We ran G0W0@HSE06 (with r²SCAN's spin-orbit coupling added) on spinel ZnGa2O4 (start: HSE06) and found that its minimum direct G0W0 band gap with spin-orbit coupling (HSE06 starting point) is 5.67 eV and its excess of the smallest direct quasiparticle bandgap over the fundamental one in one-shot GW from HSE06, with spin–orbit interaction is 0.21 eV.